Q: What does r2SCAN give for Y2Rh5Ge2Bi (P4/mbm)?
A: The volume per atom is 18 Å³ per atom.

Task: estimate the r2SCAN result for Y2AgIn2 (#38).
Answer: average Bader charge of Y 1.50 e, average Bader charge of Ag -1.01 e and average Bader charge of In -1.00 e

Q: What does r2SCAN give for LaNi2Cu (#166)?
A: The Cu 3d orbital occupancy per atom is 9.7 and the band center ε_3d − EF of occupied Cu states is -3.11 eV.

Task: estimate the r²SCAN+rVV10 result for C12H22N10O8 (#2).
Answer: ∂Eg/∂p -18.9 meV/GPa, calculated band gap volume deformation potential 0.40 eV, calculated volume deformation potential of the minimum direct band gap -0.14 eV and bulk modulus −V(∂P/∂V) 21.0 GPa

Q: What does r2SCAN give for ZrPt12Sn3 (#123)?
A: The formation energy is -0.6 eV atom⁻¹.

Q: What does r²SCAN+rVV10 give for C12H14N4O4 (P-1)?
A: The convex hull distance ΔE_hull is 398 meV/atom, the atomization energy per atom is 4.68 eV atom⁻¹ and the density is 1.57 g cm⁻³.

Q: What does r²SCAN+rVV10 give for Y5Sb3 (#193)?
A: The density of states at the Fermi energy including spin-orbit interaction is 0.61 per eV per atom.

Q: What does r2SCAN give for Ca2AgAu3Al4 (#115)?
A: The product of resistivity and electron mean free path along the least favourable axis is 36.8 ×10⁻¹⁶ Ω m².